CmPdAl (space group P-62m); r2SCAN; density: 10.30 g/cm³; energy above competing phases: -34 meV/atom; cohesive energy: 4.63 eV/atom; states at Fermi level: 0.52 per eV per atom
MgAgAs-type AuPbY; PBE; density: 10.19 g/cm³; energy above competing phases: -66 meV/atom; cohesive energy: 4.09 eV/atom; states at Fermi level: 0.07 per eV per atom
Cs₂O₆PaU (space group Fm3̄m); r2SCAN+U; bulk modulus: 143 GPa
PbO2 (space group I4/mmm); PBE; theoretical band gap: 0.6 eV [experiment: PbO2 (β, P42/mnm): optical gap 1.7 eV]
BeNiSi (space group Pnma); r2SCAN; density: 5.24 g/cm³; cohesive energy: 4.66 eV/atom; states at Fermi level: 0.14 per eV per atom
BaO₆PbSeSi (space group P1); r2SCAN; density: 5.49 g/cm³; energy above competing phases: 26 meV/atom
LuSCl (space group Pmmn); r2SCAN+rVV10; density: 5.35 g/cm³; energy above competing phases: -11 meV/atom; cohesive energy: 5.47 eV/atom
FeLa₂MgO₆ (space group I4/m); PBE; volume: 12 Å³ per atom